LDA on r²SCAN+rVV10 geometries predicts that a short-circuited Mo(110)/Hf$_{0.5}$Zr$_{0.5}$O$_{2}$(001)/Mo(110) capacitor with a polar Pca2_1 film (8 cation planes thick, ordered alloy, bcc Mo strained to fit the film, abrupt single-domain model, polarization counted from cubic fluorite, polarized from bottom to top, with one added H atom in the top electrode, one per 79 Å², neutral cell) (remark: not checked against measurements) has an uncorrected E$_{form}$ of the added H (reference H$_{2}$, 0 K) of -0.04 eV.
PBEsol on r²SCAN+rVV10 geometries gives a wurtzite-phase Al$_{0.67}$Sc$_{0.33}$N(0001) layer between two platinum (111) contacts held at the same potential (8 cation planes thick, ordered alloy with zigzag chains of the rarer cation, fcc Pt strained to fit the film, abrupt single-domain model, polarized from bottom to top, with one added H atom in the layer of cation plane 3 from the bottom, one per 55 Å², neutral cell) (remark: not checked against measurements) an uncorrected E$_{form}$ of the added H (reference H$_{2}$, 0 K) of 0.34 eV.